DFT results

Crystal, Symmetry, Case, Functional, Remark, CQ(⁹¹Zr) [MHz]
monoclinic ZrO2, P21/c, "N on O's site next to Ti on Zr's site, charge +2, spin 1/2, on the O site with 3 Zr at a mean 2.09 Å, about C1 symmetry, nucleus: Zr with 6 O at 2.05 to 2.27 Å and 1 N at 2.37 Å, 2.37 Å from the atom with the most spin", r²SCAN on HSE06 geometries, not checked against measurements, 29.9